Calculations on tetragonal Na4O5U (space group I4/m, tetragonal) with r2SCAN+rVV10 yield a crystallographic density D_x of 5.35 g cm⁻³, an E_compound − E_competing phases of -70 meV per atom and a crystal binding energy relative to isolated atoms of 5.03 eV/atom.
Calculations on Sr2NiFeO6 (space group Fm-3m) with r2SCAN yield a crystallographic density D_x of 5.85 g cm⁻³, an E_compound − E_competing phases of 61 meV per atom, a crystal binding energy relative to isolated atoms of 5.04 eV/atom and a density of states at the Fermi energy of 0.33 per eV per atom.
Calculations on orthorhombic CaNiSi (space group Pnma, orthorhombic) with r2SCAN yield a crystallographic density D_x of 4.15 g cm⁻³, a crystal binding energy relative to isolated atoms of 4.31 eV/atom and a density of states at the Fermi energy of 0.58 per eV per atom.
With r2SCAN, we obtain for tetragonal Li6Mn4Sb5 (space group I-4, tetragonal) a crystallographic density D_x of 4.24 g cm⁻³, an E_compound − E_competing phases of 45 meV per atom, a crystal binding energy relative to isolated atoms of 2.83 eV/atom and a density of states at the Fermi energy of 0.14 per eV per atom.
Calculations on cubic BiGaV14 (space group F23, cubic) with PBEsol yield a crystallographic density D_x of 7.49 g cm⁻³ and a density of states at the Fermi energy of 1.36 per eV per atom.
With r2SCAN, we obtain for orthorhombic CsNaO3Ti (space group Cmcm, orthorhombic) a crystallographic density D_x of 4.41 g cm⁻³, an E_compound − E_competing phases of -4 meV per atom and a crystal binding energy relative to isolated atoms of 5.14 eV/atom.
Calculations on monoclinic GdHO2 (space group P2_1/m, monoclinic) with PBE yield a crystallographic density D_x of 6.66 g cm⁻³ and a crystal binding energy relative to isolated atoms of 5.63 eV/atom.
Calculations on D022 Al3Hf with r2SCAN yield a crystallographic density D_x of 6.33 g cm⁻³, an E_compound − E_competing phases of 14 meV per atom, a crystal binding energy relative to isolated atoms of 4.71 eV/atom and a density of states at the Fermi energy of 0.29 per eV per atom.
With r2SCAN, we obtain for double perovskite La2LiO6Sb a crystallographic density D_x of 6.48 g cm⁻³, an E_compound − E_competing phases of -11 meV per atom and a crystal binding energy relative to isolated atoms of 5.77 eV/atom.
With r2SCAN, we obtain for monoclinic CrCs2S3 (space group C2/m, monoclinic) a crystallographic density D_x of 3.38 g cm⁻³, an E_compound − E_competing phases of -11 meV per atom and a crystal binding energy relative to isolated atoms of 3.50 eV/atom.
With r2SCAN+U, we obtain for monoclinic Ca2MoO6Th (space group P2_1, monoclinic) a crystallographic density D_x of 6.16 g cm⁻³ and an E_compound − E_competing phases of 86 meV per atom.
With r2SCAN+rVV10, we obtain for LiVTe2 (space group C2/m) a crystallographic density D_x of 5.65 g cm⁻³, an E_compound − E_competing phases of 23 meV per atom, a crystal binding energy relative to isolated atoms of 3.67 eV/atom and a density of states at the Fermi energy of 0.31 per eV per atom.
With r2SCAN, we obtain for rhombohedral Co3O6Te (space group R3, rhombohedral) a crystallographic density D_x of 6.24 g cm⁻³, an E_compound − E_competing phases of 128 meV per atom and a crystal binding energy relative to isolated atoms of 4.49 eV/atom.
Calculations on tetragonal BaO5SiSr2 (space group I4/mcm, tetragonal) with r2SCAN yield a crystallographic density D_x of 5.22 g cm⁻³, an E_compound − E_competing phases of 5 meV per atom and a crystal binding energy relative to isolated atoms of 5.94 eV/atom.
With r2SCAN+rVV10, we obtain for orthorhombic K2Na2O3 (space group Immm, orthorhombic) a crystallographic density D_x of 2.34 g cm⁻³ and a crystal binding energy relative to isolated atoms of 3.00 eV/atom.
With r2SCAN, we obtain for orthorhombic Ac4BiPd5 (space group Immm, orthorhombic) a crystallographic density D_x of 10.10 g cm⁻³, an E_compound − E_competing phases of 58 meV per atom, a crystal binding energy relative to isolated atoms of 4.57 eV/atom and a density of states at the Fermi energy of 0.56 per eV per atom.
With r2SCAN, we obtain for rhombohedral Al6Pt2Rh5 (space group R-3m, rhombohedral) a crystallographic density D_x of 9.99 g cm⁻³, an E_compound − E_competing phases of 22 meV per atom, a crystal binding energy relative to isolated atoms of 5.71 eV/atom and a density of states at the Fermi energy of 0.19 per eV per atom.
With r2SCAN+D3, we obtain for SbOCl5 (space group R3) a crystallographic density D_x of 2.66 g cm⁻³.
Calculations on NaNi2TeO6 (space group P1) with r2SCAN+rVV10 yield a crystallographic density D_x of 5.69 g cm⁻³, an E_compound − E_competing phases of 37 meV per atom and a crystal binding energy relative to isolated atoms of 4.37 eV/atom.
With r2SCAN, we obtain for Sr3Mn4Ni2P6 (space group I4/mmm) a crystallographic density D_x of 4.64 g cm⁻³, a crystal binding energy relative to isolated atoms of 4.14 eV/atom and a density of states at the Fermi energy of 0.25 per eV per atom.
Calculations on monoclinic FeBr2·2H2O (space group Cm, monoclinic) with r2SCAN+U+rVV10 yield a crystallographic density D_x of 3.06 g cm⁻³.
Calculations on Heusler Cu2GaSc with r2SCAN yield a crystallographic density D_x of 6.97 g cm⁻³, an E_compound − E_competing phases of 21 meV per atom, a crystal binding energy relative to isolated atoms of 4.06 eV/atom and a density of states at the Fermi energy of 0.32 per eV per atom.
Calculations on triclinic Cr3Li5O8 (space group P1, triclinic) with r2SCAN+U yield a crystallographic density D_x of 3.94 g cm⁻³ and an E_compound − E_competing phases of 26 meV per atom.
With r2SCAN, we obtain for Ba2SrFe2O6 (space group I4/mmm) a crystallographic density D_x of 5.82 g cm⁻³ and a crystal binding energy relative to isolated atoms of 5.41 eV/atom.
With r2SCAN, we obtain for hexagonal NaNb2O4 (space group P-6m2, hexagonal) a crystallographic density D_x of 5.03 g cm⁻³, a crystal binding energy relative to isolated atoms of 6.17 eV/atom and a density of states at the Fermi energy of 0.30 per eV per atom.
With r2SCAN, we obtain for vacancy-ordered double perovskite Br6PdRb2 (space group Fm-3m, cubic) a crystallographic density D_x of 4.35 g cm⁻³, an E_compound − E_competing phases of -75 meV per atom and a crystal binding energy relative to isolated atoms of 2.66 eV/atom.
Calculations on orthorhombic Cl2IRbSn (space group Pnma, orthorhombic) with r2SCAN+rVV10 yield a crystallographic density D_x of 3.71 g cm⁻³, an E_compound − E_competing phases of 41 meV per atom and a crystal binding energy relative to isolated atoms of 3.10 eV/atom.
Calculations on tetragonal BaK2S4Ti (space group I-42m, tetragonal) with r2SCAN+rVV10 yield a crystallographic density D_x of 2.99 g cm⁻³, an E_compound − E_competing phases of 66 meV per atom and a crystal binding energy relative to isolated atoms of 4.42 eV/atom.
In the lab, IrSSb (P213) shows a density of 10.5 g/cm³ (tolovkite, calculated from X-ray cell). Calculations on tolovkite (IrSSb) with r2SCAN yield a crystallographic density D_x of 10.26 g cm⁻³, an E_compound − E_competing phases of -110 meV per atom and a crystal binding energy relative to isolated atoms of 4.80 eV/atom.
Calculations on monoclinic F7RhSr (space group P2_1, monoclinic) with r2SCAN yield a crystallographic density D_x of 3.91 g cm⁻³ and a crystal binding energy relative to isolated atoms of 3.96 eV/atom.
Calculations on orthorhombic Cs2MnTe2 (space group Ibam, orthorhombic) with PBE yield a crystallographic density D_x of 4.30 g cm⁻³, an E_compound − E_competing phases of -35 meV per atom and a crystal binding energy relative to isolated atoms of 2.84 eV/atom.
Calculations on orthorhombic C2Cl3N3 (space group Cmc2_1, orthorhombic) with r2SCAN+D4 yield a crystallographic density D_x of 1.96 g cm⁻³ and an E_compound − E_competing phases of 295 meV per atom.